First-principles data

| Formula | Space group | Case | observed | Theory | Remark | Result |
|---|---|---|---|---|---|---|
| Mg2HgZnTe4 | R3m | (11-20) surface, 9.1 Å film | - | PBE | - | ionization energy 5.43 eV |
| ordered InP₀.₅As₀.₅ | P-4m2 | neutral interstitial In (Inᵢ), 32-atom cell, from the pure elements | - | PBE | - | defect formation energy 2.75 eV |
| TaMoS2Te2 | P-6m2 | - | - | r2SCAN | - | density of states within about 0.4 eV of the Fermi level 0.475 states/eV per atom |
| Pt₅SSe₇Te₂ | Cm | - | - | r2SCAN+rVV10 | doubtful: it includes the strain energy of another functional's geometry | energy of formation -0.43 eV/atom |
| In₂AlAsSb₂ | F222 | - | - | r2SCAN | - | computed band gap 0.00 eV |
| Sn₂Ge₂S₃Te | Pm | 2D form, 1 layer | - | HSE06@PBE | - | computed band gap 0.69 eV |
| Pb₂SnGeCl₈ | Pm | - | - | PBE | - | energy of formation -1.05 eV/atom |
| α-NaS | P-62m | (10-10) surface, 4.4 Å film | - | PET-MAD-S 1.6 (machine-learned potential) | - | surface energy 0.48 J/m2 |
| Zn3Si2GeP6 | P31m | - | - | PBEsol | - | volume 19.2 Å³/atom |
| ordered Bi₂S₁.₅Te₁.₅ | C2/m | 2D form, 1 layer | - | PET-OMAD-S+D3(BJ) (machine-learned potential) | - | energy of formation -0.21 eV/atom |
| Ag₂Co₂AlGaO₆ | Pmm2 | - | - | PBE+rVV10L | not the ground state; doubtful: it includes the strain energy of another functional's geometry | energy of mixing from AgCoGaO3 and AgCoAlO3 in the Pmn21 structure 4.449 meV/atom |
| CaGa₃Si | I4mm | (100) facet, 9.0 Å film | - | PBE+D3 | - | density of states within about 0.2 eV of the Fermi level 0.282 states/eV per atom |
| ordered InP₀.₅Sb₀.₅ | P-4m2 | - | - | PBEsol | - | volume 29.8 Å³/atom |
| alpha-Ge | - | (111) facet, 13.1 Å film, hydrogen-capped | - | PET-OMAD-S (machine-learned potential) | - | surface energy relative to the bulk and H2 molecules 0.279 J/m² |
| MgCd₂ZnO₄ | P3m1 | - | - | MACE-MPA-0 (machine-learned potential) | - | elastic constant C44 19.75 GPa |
| ε-TiH2 | I4/mmm | (101) surface, 7.6 Å film | - | r2SCAN | - | work function 4.08 eV |
| YAl₂GaN₄ | P2/m | - | - | LDA | - | mean electron mass 0.26 m_e |
| L10 NiFe | P4/mmm | - | a = 2.533, c = 3.582 Å (tetrataenite, X-ray diffraction); NiFe (tetrataenite, P4/mmm): density = 8.28 g/cm³ | PBEsol | - | lattice constant a 2.471 Å; lattice constant c 3.523 Å; density 8.839 g/cm³; mean distance to the nearest neighbour 2.471 Å; shortest distance between two atoms 2.471 Å |
| Zr₂SSe₂Te | Pm | - | - | PBE+D3(BJ) | - | lattice constant a 6.215 Å; lattice constant b 3.727 Å; lattice constant c 6.476 Å; density 5.536 g/cm³; mean distance to the nearest neighbour 2.647 Å; β of the conventional cell 90.63 ° |
| SiO2 | C2221 | (110) surface, 12.9 Å film | SiO2 (amorphous): electron affinity = 0.9 eV (298 K) | r2SCAN | - | electron affinity 4.19 eV |
| HfSn₂S₅Se | Cm | - | - | PET-OMat-S+D3(BJ) (machine-learned potential) | - | energy of formation -0.84 eV/atom |
| PtTe₂ | - | substitutional In on the Pt site (In_Pt) in a sheet, 25% In | - | PBE | - | height between the outermost atoms 3.015 Å; mean distance from the doped site to its 6 nearest neighbours 2.945 Å; change in area per atom 1.561 % |
| ZrAs₂S₆ | P4₂/m | - | - | PET-OMAD-S (machine-learned potential) | - | volume 27.0 Å³/atom |
| RhPb₂ | I4/mcm | (101) facet, 4.4 Å film | - | PBE | - | work function 4.06 eV |